Rb2In4O7 (P-31m): calculated and measured properties

Density
- measured: 6.04 g/cm³ (directly measured density)
- measured: 6.13 g/cm³ (calculated from X-ray cell)
- calculated, r2SCAN+rVV10: 6.13 g/cm³
- calculated, DFT-r2SCAN: 6.05 g/cm³